zirconium trialuminide (I4/mmm), D0_23 structure; PBEsol + defect scattering theory (remark: not checked against measurements); Δρ₀ per at% excess Zr, with Zr substituting on the 4e Al sublattice, dilute limit 28.6 uOhm cm